Simulation summary

Task: estimate the DFT-PBE result for a 2D sheet of CrSiTe₃.
Answer: theoretical band gap 0.54 eV

Task: estimate the DFT-PBE result for ordered Sn₀.₄Si₀.₆ (Imm2).
Answer: theoretical band gap 0.00 eV

Q: What does DFT-PBEsol give for ordered Sn₀.₅Si₀.₅O₂ (Imm2)?
A: The theoretical band gap is 2.81 eV.

Q: What does GLLB-SC give for ordered Hf₀.₅Zr₀.₅O₂ (I4₁/a) (+1% uniaxial deformation along [001])?
A: The theoretical band gap is 7.44 eV.